Computed values

Q: What does DFT-r2SCAN give for the positive Frank partial dislocation in AsB in F-43m (Burgers vector 1/3⟨111⟩, line along ⟨110⟩, fault plane (111), core structure: 5/7 ring, with every atom fourfold, dipole array with cores 17 Å apart) (remark: not checked against measurements)?
A: The lowest Voronoi volume change per atom with respect to the bulk, As core is -12.6 % and the maximum change in atomic Voronoi volume relative to bulk at the As core is 18.5 %.

Q: What does DFT-r2SCAN give for the Frank partial of vacancy type in SiC in F-43m (Burgers vector 1/3⟨111⟩, line along ⟨110⟩, fault plane (111), lowest core structure found, dipole array with cores 13 Å apart) (remark: not checked against measurements)?
A: The lowest Voronoi volume change per atom with respect to the bulk, Si core is -8.3 % and the maximum change in atomic Voronoi volume relative to bulk at the Si core is 29.2 %.